Calculated properties

Crystal & Symmetry & Case & Theory & min. E$_{g}$^dir (G0W0, r2SCAN start) [eV] & G₀W₀/r²SCAN gap difference E$_{g}$(direct) − E$_{g}$(fundamental) [eV] \\
\hline
TaTiLaO$_{6}$ & Pna2$_{1}$, orthorhombic & start: r²SCAN & G0W0 from r²SCAN & 4.89 & 0.00 \\
MgNaAs & P4/nmm, tetragonal & start: r²SCAN & G0W0 from r²SCAN & 2.33 & 0.00 \\